{"formula": "Mg2AlGeP", "sg": "P2_1/m, No. 11", "xc": "DFT-PBEsol", "remark": "without LO-TO splitting", "highest phonon wavenumber at q = 0 (without LO–TO splitting) [1/cm]": 406}
{"formula": "InSc2Hf", "sg": "P4/mmm", "xc": "DFT-PBEsol", "electronic density of states near the Fermi level (within about 0.2 eV) [states/eV per atom]": 0.942, "mean carrier speed at the Fermi energy [10⁵ m/s]": 3.206, "VRH shear modulus G [GPa]": 47.11, "Young's modulus (Voigt–Reuss–Hill average) [GPa]": 118.2, "elastic constant C11 [GPa]": 142.0, "elastic constant C12 [GPa]": 29.41}